r2SCAN run on Pd2AgB (R3m) finished: lattice constant a = 3.097 Å, lattice constant c = 20.33 Å, density = 9.784 g/cm³, mean distance to the nearest neighbour = 2.307 Å
r2SCAN run on Fe2Co3Ge (P-3m1) finished: lattice constant a = 4.029 Å, lattice constant c = 4.953 Å, density = 8.613 g/cm³, mean distance to the nearest neighbour = 2.461 Å, shortest distance from Fe to its first shell of neighbours = 2.455 Å, longest distance from Fe to its first shell of neighbours = 2.864 Å
r2SCAN run on ZrTa2C (Cmmm) finished: lattice constant a = 4.835 Å, lattice constant b = 8.730 Å, lattice constant c = 3.085 Å, density = 11.86 g/cm³, mean distance to the nearest neighbour = 2.211 Å, shortest distance from C to its first shell of neighbours = 2.142 Å
r2SCAN run on InGa3AsBi3 (Amm2), +1% biaxial strain in the (001) plane finished: lattice constant a = 4.495 Å, lattice constant b = 8.973 Å, lattice constant c = 12.45 Å, density = 6.786 g/cm³, mean distance to the nearest neighbour = 2.638 Å, shortest distance from Ga to its first shell of neighbours = 2.516 Å